[r2SCANh] CaGe2O5 [Pbam]: static relative permittivity = 10 [experiment: CaGe2O5 (phase not stated): static permittivity = 10.9 (ceramic, at 10 GHz)]
[HSE06, of the electrons alone, at long wavelengths] tetragonal WTiO5 [P4/nmm, tetragonal]: refraction index = 2.054, double refraction = 0.307
[Eliashberg theory (on r2SCAN's linear response, with PBEsol's spin-orbit correction)] 1T-SiTe2: γ (r2SCAN, with SOC correction if any) = 6.17 mJ/(mol K²), superconducting transition temperature from anisotropic Eliashberg theory in r2SCAN, including any correction for spin-orbit coupling = 4.3 K, electron-phonon coupling parameter λel-ph = 0.79, isotropic Eliashberg Tc = 3.9 K, r2SCAN pairing gap variation over the Fermi surface, with spin-orbit correction if any = 26 %, clean-limit λL (r2SCAN, SOC-corrected where applicable) = 84 nm
[LDA] Sc8Co7Rh [Pm-3m]: shear modulus μ = 60 GPa, modulus of elasticity = 158 GPa
[AMSET without the carriers' screening of phonons (r2SCAN's bands fitted to HSE06's, with spin-orbit coupling)] rhombohedral TiCu4Se4 [R3m, rhombohedral], temperature: 900, bands: hse06, carriers: electrons, doping: 19: n-type carrier mobility at 900 K computed with AMSET = 109 cm2/V·s, μe (AMSET, 900 K, second-best axis) = 94 cm2/V·s, fraction of electron scattering due to polar phonons in the pure crystal at 900 K = 93 %, 1/τ_POP (electrons, pure crystal, 900 K) = 46.9 per ps, μn from AMSET at 900 K and 10¹⁹ electrons/cm³ = 88 cm2/V·s, AMSET n-type conductivity at 900 K for n = 10¹⁹ cm⁻³ = 141 S/cm
[r²SCAN] tetragonal In2ZnGeN4 [I-42m, tetragonal]: mass per unit volume = 6.56 g/cm^3, energy relative to competing phases = 45 meV/atom, crystal binding energy relative to isolated atoms = 3.82 eV per atom
[r²SCAN] Na4Ga3Ge3O12Br [P-43n]: magnetic moment per atom = 0.0 Bohr magnetons per atom
[Meep, on r2SCAN] tetragonal AlTc2Sc4Si [P4/mmm, tetragonal]: wire-grid PER at 365 nm = 37.9 dB, wire grid polarizer transmission (365 nm) = 64 %
[r2SCANh] rhombohedral AgYO2 [R-3m, rhombohedral]: ΔHf = -2.5 eV per atom
[r²SCAN] trigonal Al3CuCo [P3m1, trigonal], spin-orbit: if heavy: ρph(300 K) along the best-conducting direction (r2SCAN, SOC-corrected where applicable) = 5.79 micro-ohm cm, r2SCAN electrical resistivity anisotropy ratio (max/min, including any SOC correction) = 1.62, phonon-limited resistivity at 77 K from the Ziman formula (r2SCAN, including any spin-orbit correction) = 0.52 micro-ohm cm, r2SCAN phonon-limited temperature coefficient of resistivity α at room temperature with any correction for spin-orbit coupling = 0.414 % per K, r2SCAN Drude scattering time τ of electrons at room temperature, including any SOC correction = 32.9 fs, plasma energy ħω_p (r2SCAN) = 4.74 eV
[an independent-particle absorption spectrum (r2SCAN+U, shifted to HSE06's gap)] orthorhombic MoLaO3 [Pnma, orthorhombic], gap: HSE06, wavelength: 589, thickness: 500: calculated offset of the absorption edge above Eg = 0.30 eV, index of refraction at 589 nm = 2.44, double refraction for 589 nm light = 0.049
[r2SCAN, without spin-orbit coupling, over all directions] Mg2ZnS3 [Imm2]: electron effective mass m* = 0.26 mₑ